Calculated properties

1. isolated Ir adatom on Al(110): r2SCAN+rVV10 (remark: the adatom is metastable, as it's lower once it enters or rearranges the surface) distance to the nearest Al atom (at its lowest site) 2.32 Å, height above the clean surface's outermost atom (at its lowest site) 0.52 Å, magnitude of its Hirshfeld spin moment (at its lowest site) 0.00 μB